Computed values

gamma'-MoC (space group P63/mmc) | DFT-LDA | unit cell dimension a 2.963 Å | cell length c 10.618 Å; vs lab value: a = 2.932, c = 10.97 Å (γ′, hexagonal, x-ray diffraction)